Calculated properties

With PBE, we obtain for LiAgTaNbO6 (C2) (remark: doubtful: the cell and its end members may not have kept one structure) an excess enthalpy over a mechanical mixture of C2 Li2TaNbO6 and C2 Ag2TaNbO6 of 24.83 meV per atom.